Computed values

[DFT (r2SCAN)] Pt3Ge4 in R-3m: Fermi-level density of states g(EF) in the presence of SOC = 0.30 per eV per atom
[DFT (r2SCAN)] Y2MgSn in P4/mmm: Fermi-level density of states g(EF) in the presence of SOC = 0.56 per eV per atom
[DFT (r2SCAN)] Ba2Mg4Sn3Sb in P-4m2: Fermi-level density of states g(EF) in the presence of SOC = 0.16 per eV per atom
[DFT (r2SCAN)] LuPb3 in Pm-3m: Fermi-level density of states g(EF) in the presence of SOC = 0.66 per eV per atom
[r2SCAN+rVV10] CaLa3Bi2 in P-4m2: Fermi-level density of states g(EF) in the presence of SOC = 0.54 per eV per atom
[DFT (r2SCAN)] ScTi4Pt5 in P4/mmm: Fermi-level density of states g(EF) in the presence of SOC = 0.64 per eV per atom, atomization energy per atom with SOC = 5.83 eV per atom
[r2SCAN+rVV10] Y2Ag3GeTe6 in C2/m: Fermi-level density of states g(EF) in the presence of SOC = 0.33 per eV per atom
[DFT (r2SCAN)] CaRhIrAl2 in P4/nmm: Fermi-level density of states g(EF) in the presence of SOC = 0.34 per eV per atom, atomization energy per atom with SOC = 5.02 eV per atom
[DFT (r2SCAN)] CuAgAu in P2_1/m: Fermi-level density of states g(EF) in the presence of SOC = 0.26 per eV per atom
[DFT (r2SCAN)] Y2RhAu in P4/mmm: Fermi-level density of states g(EF) in the presence of SOC = 0.53 per eV per atom
[DFT (r2SCAN)] Pd8Sn2Sb in C2/m: Fermi-level density of states g(EF) in the presence of SOC = 0.40 per eV per atom
[DFT (r2SCAN)] Ir4InSb12 in Im-3: Fermi-level density of states g(EF) in the presence of SOC = 0.34 per eV per atom
[r2SCAN+rVV10] BaRh2Bi2 in I4/mmm: Fermi-level density of states g(EF) in the presence of SOC = 1.03 per eV per atom
[r2SCAN+rVV10] La6AuS5 in C2/m: Fermi-level density of states g(EF) in the presence of SOC = 0.53 per eV per atom
[DFT (r2SCAN)] Pd2InSb in P2_1/c: Fermi-level density of states g(EF) in the presence of SOC = 0.25 per eV per atom
[DFT (r2SCAN)] Nb12IrPt3 in Pmmm: Fermi-level density of states g(EF) in the presence of SOC = 0.99 per eV per atom, atomization energy per atom with SOC = 6.61 eV per atom